Calculated properties

TiTaFeCo in F-43m, No. 216; MACE-MPA-0 (machine-learned potential); shear modulus (Hill average): 52.92 GPa; Young's modulus (Hill average): 144.7 GPa; elastic constant C11: 240.1 GPa; elastic constant C12: 152.3 GPa; elastic constant C44: 59.96 GPa; Poisson's ratio (Hill average): 0.367
FeSO4 in Pmn21, (100) surface, 11.9 Å film; HSE06 hybrid DFT (remark: not the ground state); calculated band gap: 4.10 eV
YCu4Ga in Cmmm, No. 65, Zn-on-Ga substitution, 1/6 substitution; r2SCAN+D3(BJ)-ATM; substitution energy: 0.50 eV
Cu3AgTiTe4 in I222, No. 23; PET-OMat-S (machine-learned potential); bulk modulus: 46 GPa
V4CrCo in P4/mmm; r2SCAN+rVV10; density of states within about 0.2 eV of the Fermi level: 0.838 states/eV per atom
MnFe2Co in Pmm2, No. 25; GGA-PBEsol; volume: 10.8 Å³/atom
Cs2Li3Br5 in C2/m, S substituting for Br (4-fold site), 1 in 15; r2SCAN meta-GGA; substitution energy: 2.78 eV
ordered Sn0.4Ge0.2Si0.4 in Imm2, No. 44, In-on-Si substitution (site 4 of 4), 12.5% In substitution; r2SCAN meta-GGA; lattice constant a: 4.223 Å; lattice constant b: 4.200 Å; lattice constant c: 30.37 Å; mean distance from the doped site to its 4 nearest neighbours: 2.682 Å; change in volume per atom: 2.824 %
Ba2ZnAl2 in Immm; DFT-LDA (remark: doubtful: it includes the strain energy of another functional's geometry); formation energy: -0.18 eV/atom
Hf5NbC3 in P31m, No. 157; HSE06 hybrid DFT; formation energy: -0.70 eV/atom
Zr3GeO (110) in Cmcm, No. 63, 13.4 Å thick; r2SCAN+D3(BJ); density of states within about 0.2 eV of the Fermi level: 0.596 states/eV per atom
Al6BAs7 in R3m, No. 160, neutral B vacancy, cell size N_atoms = 56; r2SCAN meta-GGA; net spin moment of the cell: 1 μB; largest spin moment on one atom: 0.101 μB
CsAuTe (001) in Pmma, No. 51, 7.3 Å thick; HSE06 hybrid DFT; calculated smallest direct gap: 1.942 eV
Ba3AsPS8 in P3m1; rSCAN; onset of strong absorption (10 per μm): 3.485 eV; reflectance at 589 nm: 18.52 %; refractive index at 589 nm: 2.511; extinction coefficient at 589 nm: 0.019; refractive index at 193 nm: 2.272; extinction coefficient at 193 nm: 1.663
cubic perovskite strontium titanate, Se-on-O substitution, 1/24 substitution; HSE06 hybrid DFT (remark: doubtful: it includes the strain energy of another functional's geometry); substitution energy: 6.39 eV
Ti4Hf2Ir4Co2AlGa3 in Fmm2; GGA-PBEsol; formation energy: -0.62 eV/atom